DFT results

We ran PBE on monoclinic Al4ScYN6 [Cm] ((001) in-plane biaxial strain of +0.75%) and found that its directionally averaged hole effective mass (harmonic mean) is 0.501 m_e, its E_strained − E_unstrained is 0.843 meV per atom and its mean biaxial stress (tension positive) is 1.876 GPa.
When CaLa2S4 [I-42d] (+1% biaxial strain in the (001) plane) is calculated with PBEsol, the directionally averaged hole effective mass (harmonic mean) is 0.804 m_e, the E_strained − E_unstrained is 2.020 meV per atom and the mean biaxial stress (tension positive) is 1.420 GPa.